{"compound": "CHCCH* → CHC* + CH* on Rh(211)", "method": "rev-vdW-DF2", "remark": "not checked against measurements", "surface reaction energy ΔE, each adsorbate in its own cell [eV]": -0.67}
{"compound": "Lu-doped layered hexagonal GaN (4.17% of cation sites, layers held flat)", "system": "stress-free, one quasi-random Ga46Lu2N48 cell", "method": "HSE06 on r2SCAN+rVV10 geometries", "remark": "not checked against measurements", "ΔEv relative to wurtzite (anion alignment) [eV]": 0.59, "conduction band minimum relative to that of the wurtzite phase, anion-aligned [eV]": -0.03}
{"compound": "substitutional defect (CO)_S in an unsupported 2H-MoS2 monolayer", "method": "r2SCAN+rVV10", "remark": "a lower bound, as the guest's own compounds aren't counted; not checked against measurements", "neutral-defect formation energy (molybdenum-rich, C from graphite, O from gaseous O2) [eV]": -0.24, "neutral-defect formation energy (sulfur-rich, C from graphite, O from gaseous O2) [eV]": 1.15}
{"compound": "breakdown of Ti(C6H6)(NH3) already adsorbed on N/Ti-terminated TiN(100) into Ti(C6H6)* and NH3*", "method": "RPBE//rev-vdW-DF2", "remark": "the saddle has no imaginary mode on a rigid slab", "activation energy from the adsorbed reactant [eV]": 0.13}
{"compound": "OH/H-terminated Si(100)-(2×1) (one of each per dimer, all OH on the same side of the dimer row)", "system": "intact adsorbed HfBr4, coverage 0.85 per nm²", "method": "r2SCAN on r2SCAN+rVV10 geometries", "adsorption-induced vacuum level shift ΔE_vac (relative to the surface without adsorbate) [eV]": 0.89}
{"compound": "alpha-alumina", "space_group": "R-3c, no. 167", "system": "hafnium incorporated on the aluminum sublattice, net spin 1 μB at charge 0 and 0 μB at charge -1", "method": "r2SCAN + one-dimensional multiphonon theory with HSE06 coupling", "remark": "one vibration describes it poorly; such values missed their lab check badly, and real capture can be far faster", "direct multiphonon electron capture cross-section at room temperature, charge state 0 [cm²]": 1.5e-22}
{"compound": "4H-silicon carbide", "system": "silicon self-interstitial, 4H polytype, charge +3, spin 1/2, about C3v symmetry, nucleus: C with 5 Si at 1.83 to 2.06 Å, 1.83 Å from the atom with the most spin, mean of 3 alike", "method": "r2SCAN on HSE06 geometries", "remark": "this charge is never the stable one", "local spin population from Voronoi analysis [electrons]": 0.041}
{"compound": "amorphous SiO2 of low density", "system": "one triplet O2 molecule, at one cell's bottleneck, centred 3.19 Å from the nearest atom of the undisturbed glass, closest contact O to O 3.19 Å, at the transition state", "method": "r2SCAN+rVV10", "remark": "the glass is a bond-switching model; the search can miss sites where the gas takes an electron or reacts; what the saddle joins is unconfirmed; the top is approximate, as no saddle converged", "net charge of the molecule from Bader analysis [e]": -0.01, "proportion of the isolated molecule's spin that remains localised on it": 1, "intramolecular bond distance [Å]": 1.225, "largest shift in position of a host atom [Å]": 0.01, "glass-network distortion energy ΔE_dist [eV]": 0.00}
{"compound": "e + SiCl3(NH2) → Cl + SiCl2(NH2)+ + 2e (dissociative ionization, gas phase)", "method": "ωB97M-V//ωB97X-D3(BJ)", "remark": "not checked against measurements", "reaction threshold energy from thermochemistry at 0 K [eV]": 11.71}
{"compound": "pristine β-Ga2O3(010)", "system": "surface O atom (bonded to 3 Ga; level with the surface's top heavy atom; one of 4 alike)", "method": "r2SCAN+rVV10", "remark": "the surface is metastable, as it has a lower form", "shortest O–Ga bond length [Å]": 1.79, "d_max(O–Ga) [Å]": 2.13}
{"compound": "Si44N62H26 supercell representing amorphous SiN:H with 20 at% H", "system": "reaction Si-N + NH3 → Si-NH2 + H-N of one molecule with one Si-N bond, at one 1.71 Å bond picked as typical, with the attacked Si bonded to 4 N, and the leaving N to 3 Si at angles of 111° and 131° to the bond, with the molecule beside it, before it reacts", "method": "r2SCAN+rVV10", "remark": "the glass is a bond-switching model", "interatomic distance from the attacked Si center to the leaving-group N [Å]": 1.70, "Si(attacked)–N(molecule) distance [Å]": 4.90, "d(N_molecule–H_transferred) [Å]": 1.01, "N(leaving)–H(transferred) distance [Å]": 6.07}
{"compound": "reaction NbCp(CO)2* → Nb(CO)2* + (Cp)* on Si-terminated NbSi2(10-12)", "method": "harmonic transition-state theory on rev-vdW-DF2", "remark": "this method missed its lab check on barriers; a much lower path may exist; DFT didn't follow the whole path", "lg(k_fwd/s⁻¹) at 200 °C": -8.6, "lg(k_fwd/s⁻¹) at 300 °C": -4.4, "lg(k_fwd/s⁻¹) at 400 °C": -1.4, "base-10 logarithm of the per-site reverse rate constant in s⁻¹ at 300 °C and unit coverages": 2.3}
{"compound": "O-transfer channel of the gas-phase RhCl(PF3) + N2O reaction leading to RhOCl(PF3) + N2", "method": "ωB97X-D3(BJ)", "Rh Hirshfeld charge (first reactant) [e]": 0.35, "internuclear distance of the reacting N–O bond in the second reactant [Å]": 1.18, "Mayer bond index for the N-O bond that reacts in the second reactant": 1.74, "Hirshfeld partial charge on N at the reaction site of the second reactant [e]": 0.22}
{"compound": "In-Ga-O in the amorphous phase (In:Ga at. ratio 3:1)", "system": "O atom (neighbours Ga at 1.78 Å (which has 4 O), In at 2.15 Å (6 O), In at 2.15 Å (5 O); 3.81 Å from the defect) at interstitial H (charge -1; as H on metal; nearest metals In at 1.8 Å, In at 1.9 Å, Ga at 3.1 Å, In at 3.2 Å and In at 3.4 Å)", "method": "r2SCAN", "remark": "not checked against measurements; a learned potential made the glass; usually not the lowest form at this charge; includes a lasting rearrangement of the glass; without the cell's charged background, about 0.2 eV higher per unit of positive charge; with the core hole its sign may differ", "initial-state O 1s binding energy relative to the average for oxygen in the defect-free film [eV]": -0.22, "O 1s binding energy shift in the initial-state approximation, relative to the same atom without the defect [eV]": -0.64}
{"compound": "Si_C near the 4H-SiC(1-100)/SiO2 interface", "system": "0.2 Å into the amorphous SiO2 from interface 1, at a site bonded to 1 O + 3 Si", "method": "HSE06", "remark": "one site in one model", "total spin moment in charge state 0 [Bohr magnetons]": 0.00, "minimum bond length at the Si atom (Si–O bond), charge state 0 [Å]": 1.645, "IAO charge of the Si atom, charge state 0 [e]": 0.37}
{"compound": "O at the Σ5 (310)[001] symmetric tilt grain boundary in bcc Mo", "system": "most stable interstitial site, one solute atom per 0.78 nm²", "method": "r2SCAN", "remark": "this method missed its lab check", "segregation energy relative to an interstitial site in bulk Mo (negative = favorable segregation) [eV]": -2.18}